First-principles data

formula & system & method & VBM depth below vacuum [eV] \\
\hline
InAl₂NAs₂ & (112̄0) thin film, with a thickness of about 8 Å, orientation given in the ordered crystal's own axes & r²SCAN & 5.53 \\